DFT results

Σ83 (119)[1-10] symmetric tilt grain boundary in diamond-cubic C
functional: HSE06
remark: not checked against measurements; a lower structure may exist; may not be converged
work of separation: 7.46 J/m²

Σ25 (534)[11-2] symmetric tilt CSL boundary in FCC iridium
functional: r2SCAN
remark: not checked against measurements
work of separation: 4.15 J/m²

[1-210]-tilt (20-23) symmetric grain boundary in hexagonal close-packed rhenium
functional: r2SCAN
remark: not checked against measurements
work of separation: 5.82 J/m²

the Σ3 (11-1)/(-1-15)[1-10] asymmetric tilt grain boundary in bcc Ta
functional: r2SCAN
remark: not checked against measurements
work of separation: 5.24 J/m²

Σ3 [1-10](111) symmetric tilt grain boundary in fcc Ag
functional: PBEsol
remark: not checked against measurements
work of separation: 2.03 J/m²

the Al-terminated θ-CuAl2(110) / 8.2 N atoms per nm² / Al2-terminated θ-CuAl2(110) junction, listed from the bottom up, close-packed rows parallel
functional: r2SCAN
remark: this method missed its lab check; an idealized interface; the parted faces rebuild; a lower structure may exist
work of separation (at the weakest cut): 1.74 J/m²

Σ9 (114)[1-10] symmetric tilt grain boundary in rock-salt TiC
functional: PBEsol
remark: not checked against measurements
work of separation: 3.79 J/m²

Σ57(774)[1-10] STGB in bcc Mo
functional: PBEsol
remark: not checked against measurements
work of separation: 4.67 J/m²

the Σ33 (441)[1-10] symmetric tilt grain boundary in bcc W
functional: PBEsol
remark: not checked against measurements
work of separation: 5.15 J/m²

Σ7 (321)[-111] symmetric tilt grain boundary in fcc Rh
functional: PBEsol
remark: not checked against measurements
work of separation: 4.34 J/m²

the hcp Ru(0001) / 7.1 C atoms per nm² / fcc Rh(111) junction, listed from the bottom up, strained by up to 0.3%, close-packed rows parallel
functional: PBEsol
remark: the same calculation in r2SCAN missed its lab check; an idealized interface; a lower structure may exist
work of separation (at the weakest cut): 4.22 J/m²

Si-terminated fluorite CoSi<sub>2</sub>(111)/O/Si-terminated fluorite CoSi<sub>2</sub>(111) junction with 3.3 O atoms/nm², listed from the bottom up, close-packed rows parallel, the two leads aligned
functional: PBEsol
remark: the same calculation in r2SCAN missed its lab check; an idealized interface; a lower structure may exist
work of separation (at the weakest cut): 2.87 J/m²

Σ99 (771)[1-10] symmetric tilt grain boundary in rock-salt TiN
functional: RPBE
remark: not checked against measurements; a lower structure may exist
work of separation: 2.06 J/m²

the (011) twin boundary in monoclinic ZrO2
functional: PBEsol
remark: not checked against measurements; the cut leaves faces that lie above the crystal's plain ones; may depend on the cell's size
work of separation: 2.73 J/m²

Σ41 (443)[1-10] symmetric tilt grain boundary in CsCl-type RuAl
functional: RPBE
remark: not checked against measurements
work of separation: 3.64 J/m²

Σ57 (227)[1-10] symmetric tilt grain boundary in CsCl-type RhAl
functional: r2SCAN
remark: not checked against measurements
work of separation: 3.38 J/m²

Σ9(552)/(-1-12)[1-10] asymmetric tilt grain boundary of fcc copper
functional: r2SCAN
remark: not checked against measurements; may depend on the cell's size
work of separation: 2.76 J/m²

symmetric [1-10] tilt grain boundary on the (221) plane in rutile SnO<sub>2</sub>
functional: r2SCAN
remark: not checked against measurements; the cut leaves faces that lie above the crystal's plain ones
work of separation: 2.18 J/m²

Ir2Si-terminated MnP-type IrSi(101) / 2.4 O atoms per nm² / Ir2Si-terminated MnP-type IrSi(101) junction, listed from the bottom up, close-packed rows parallel, the two leads aligned
functional: RPBE
remark: the same calculation in r2SCAN missed its lab check; an idealized interface; the parted faces rebuild
work of separation (at the weakest cut): 2.62 J/m²

the L12 Al3Sc(111) / 15 O atoms per nm² / L12 Al3Sc(111) junction, listed from the bottom up, close-packed rows parallel, the two leads twinned
functional: r2SCAN
remark: this method missed its lab check; an idealized interface; the parted faces rebuild; a lower structure may exist
work of separation (at the weakest cut): 1.40 J/m²

[1-210]-tilt (10-13) symmetric grain boundary in hexagonal close-packed zirconium
functional: r2SCAN
remark: not checked against measurements; r2SCAN puts another bulk phase lower; the work of separation may be too high
work of separation: 3.41 J/m²

(221)[1-10] symmetrical tilt grain boundary in C11b MoSi<sub>2</sub>
functional: RPBE
remark: not checked against measurements
work of separation: 2.67 J/m²

the (413) twin boundary in C11b WSi2
functional: PBEsol
remark: not checked against measurements
work of separation: 3.59 J/m²

Σ5 (310)[001] symmetric tilt grain boundary in β-Sn
functional: RPBE
remark: not checked against measurements; a lower structure may exist; the work of separation may be too high; may not be converged; may depend on the cell's size; the boundary is a wide layer
work of separation: 0.46 J/m²